Simulation summary

When CaRb2Se4Zr [P2/m] is calculated with r²SCAN+rVV10, the electron density of states mass is 1.1 m_e, the effective density of conduction states at 300 K is 2.8e+19 per cm³, the distance to the next conduction band is 1.06 eV, the hole mass is 0.58 m_e, the hole density of states mass is 0.80 m_e and the effective density of valence states at 300 K is 1.8e+19 per cm³.
When Au6Mg5Y [P2/m] is calculated with r2SCAN, the interband ε2 (0.5 eV) is 114, the interband ε2 (0.75 eV) is 73, the interband ε2 (1 eV) is 54, the interband ε2 (1.25 eV) is 29, the interband ε2 (1.5 eV) is 22 and the interband ε2 (2 eV) is 11.
When RbBe2Br5 [C2] is calculated with r²SCAN+rVV10, the electron mass (at 5° from [10−1]) is 0.34 m_e, the electron mass (along b) is 0.38 m_e and the electron mass (at 26° from [101]) is 0.43 m_e.
We ran r2SCAN on H3O3Yb [R-3] and found that its other spins edge below the valence band top is 0.61 eV and its other spins edge above the conduction band bottom is 3.64 eV.
When CsRbUSe3 [C2/c] is calculated with r²SCAN+rVV10, the energy above hull is 82 meV/atom, the cohesive energy is 4.10 eV/atom, the density is 4.96 g/cm³ and the formation energy with spin-orbit coupling is -1.485 eV/atom.
We ran r2SCAN on CuPtSc2 [P4/mmm] and found that its states at the Fermi level per eV per atom of its element (Sc 3d) is 0.72, its states at the Fermi level per eV per atom of its element (Pt 5d) is 0.19 and its states at the Fermi level per eV per atom of its element (Cu 3d) is 0.14.
We ran r²SCAN+U on Na2MnOsO6 [I4/m] and found that its states at the Fermi level per eV per atom of its element (Mn 3d) is 0.17, its states at the Fermi level per eV per atom of its element (Os 5d) is 1.06 and its states at the Fermi level per eV per atom of its element (O 2p) is 0.19.
We ran r2SCAN on Zr4Ag5 [I4/mmm] and found that its unscreened plasma energy of free electrons is 3.13 eV, its least unscreened plasma energy over polarisations is 2.94 eV, its lowest plasmon is 10.95 eV, its sunlight absorbed by an opaque piece is 40 %, its daylight through a 10 nm film is 19 % and its width of hyperbolic range is 0.00 eV.